Simulation summary

| compound | symmetry | case | method | remark | result | expt. |
|---|---|---|---|---|---|---|
| AgAu3Sn | C2/c | neutral Ag vacancy, 30-atom cell | LDA | - | density of states within about 0.4 eV of the Fermi level 0.293 states/eV per atom | - |
| Ti4Nb4Zn | I4/mmm, No. 139 | - | r²SCAN | - | density of states within about 0.4 eV of the Fermi level 1.238 states/eV per atom | - |
| coesite (silica) | - | Yb atom occupying a Si lattice site (site 1 of 2), 1/8 substitution | r²SCAN | - | calculated widest gap near the Fermi level 5.256 eV; calculated gap between filled and empty levels 0.243 eV | undoped SiO2 (amorphous, fused silica): band gap 9.0 eV (298 K) |
| Co3PdNi3 | I4mm, No. 107 | (100)-oriented surface, thickness t = 5.0 Å | MACE-MPA-0 (machine-learned potential) | - | surface energy 2.09 J/m2 | - |
| Ge2BiSb3Te8 | Pm | - | HSE06 | doubtful: it includes the strain energy of another functional's geometry | energy of mixing from GeBi2Te4 and GeSb2Te4 in the R-3m structure 0.094 meV/atom | - |
| PtB | P-3m1 | (11-20) surface, 4.6 Å film | HISS+SOC | doubtful | work function 5.25 eV | - |
| Ga5AlAs3Sb3 | Cm, No. 8 | - | r²SCAN | - | lattice constant a 13.84 Å; lattice constant b 4.177 Å; lattice constant c 11.81 Å | - |
| Ni6Zn2Ge | P-62m, No. 189 | - | PET-OMat-S (machine-learned potential) | - | elastic constant C44 50.91 GPa; Poisson's ratio (Hill average) 0.344; longitudinal speed of sound in a polycrystal 5.273 km/s; transverse speed of sound in a polycrystal 2.574 km/s; elastic Debye temperature 378.7 K | - |